When LaScS3 in Cmcm (on the lattice of LaYS3) is calculated with DFT-PBEsol (remark: without LO-TO splitting), the highest-frequency Γ mode without LO–TO splitting is 306 cm⁻¹.
We ran DFT-PBEsol on Mg₃CdAs₈ in C222 (remark: doubtful) and found that its orientationally averaged electronic relative permittivity ε_r,∞ is 12.51 and its long-wavelength refractive index n_∞ averaged over polarisation directions is 3.537.
We ran DFT-PBEsol on Mg₂Hg₂Te₃Se in Fmm2 and found that its calculated VBM–CBM gap is 0.54 eV.
We ran WC on ZnNi₂Cu₃ in P6/mmm and found that its density of states within about 0.2 eV of the Fermi energy is 0.499 states/eV per atom.
When LiZrIrGe in F4̄3m is calculated with MS2, the E_f is -0.80 eV atom⁻¹.
We ran SCAN on Sr3BaO4 in Pm-3m (remark: doubtful: it includes the strain energy of another functional's geometry) and found that its E_f is -2.96 eV atom⁻¹.
When Rb₂LaBiTeS₃ in Pm is calculated with DFT-PBEsol, the transverse sound velocity v_t of the polycrystalline aggregate is 1.979 km/s and the Debye characteristic temperature from elastic data is 207.7 K.
When Ta2ZnAl in Amm2 is calculated with BEEF-vdW, the density of states within about 0.4 eV of the Fermi energy is 0.501 states/eV per atom.
When Pd3Au in I4/mmm (at 8 GPa) is calculated with DFT-r2SCAN, the average volume per atom is 14.9 A^3/atom.
When YAu2Al3 in P6/mmm is calculated with PET-OMAD-S (machine-learned potential), the wavenumber of the lowest-lying optical phonon at the Brillouin zone centre (negative if imaginary) is 90.98 cm⁻¹.
When HfNi₃ in Pm3̄m is calculated with HISS (remark: without LO-TO splitting), the highest-frequency Γ mode without LO–TO splitting is 248 cm⁻¹.
When NbMo₄Si in Amm2 (+2% uniaxial strain along [001], other dimensions held) is calculated with DFT (LDA), the density of states within about 0.2 eV of the Fermi energy is 0.843 states/eV per atom.
We ran PET-OMAD-S (machine-learned potential) on ScYN₂ in Pmmm (remark: without LO-TO splitting) and found that its highest-frequency Γ mode without LO–TO splitting is 617 cm⁻¹.
We ran DFT-HSE06 on Ti5Pt3 in P-4m2 and found that its E_f is -0.91 eV atom⁻¹.
We ran DFT-PBEsol on CaCd₂As₂ in P3̄m1 and found that its calculated VBM–CBM gap is 0.27 eV.
We ran r2SCAN-L on HfTaCoNi in Amm2 and found that its average volume per atom is 15.1 A^3/atom.